First-principles data

tetragonal MgZnSn$_2$As$_4$ [I$\bar{4}$, tetragonal]
functional: r2SCAN+rVV10
particle elongation (Gibbs–Wulff construction): 1.04
degree of flatness of the equilibrium particle shape: 1
largest {hkl} Wulff area fraction: 32 %
Wulff-averaged surface energy: 0.815 J/m^2
formation energy E$_f$ of 5 nm NPs: -0.151 eV atom⁻¹
particle sphericity from the Wulff construction: 0.96